## RuOsSi2 (Fm-3m, No. 225), wavelength: 633, thickness: 10
GGA-PBEsol results
mean absorption cross section per unit volume of a small sphere in water at wavelengths from 400 to 700 nm: 8.3 μm² per μm³
mean absorption cross section per unit volume of a small sphere in water at wavelengths from 700 to 1350 nm: 10.5 μm² per μm³
average interband ε_2 from 800 to 2500 nm: 6.0

## half-Heusler LuPdBi (F-43m)
r²SCAN results
mean absorption cross section per unit volume of a small sphere in water at wavelengths from 400 to 700 nm: 9.2 μm² per μm³

## cubic perovskite BaNbO3 (Pm-3m), wavelength: 633, thickness: 10
GGA-PBEsol results
mean absorption cross section per unit volume of a small sphere in water at wavelengths from 400 to 700 nm: 7.7 μm² per μm³
mean absorption cross section per unit volume of a small sphere in water at wavelengths from 700 to 1350 nm: 47.9 μm² per μm³
average interband ε_2 from 800 to 2500 nm: 0.3

## TiPtSi (Pnma, No. 62)
r²SCAN results
mean absorption cross section per unit volume of a small sphere in water at wavelengths from 400 to 700 nm: 13.6 μm² per μm³

## monoclinic Ag2Te
r²SCAN results
mean absorption cross section per unit volume of a small sphere in water at wavelengths from 400 to 700 nm: 8.6 μm² per μm³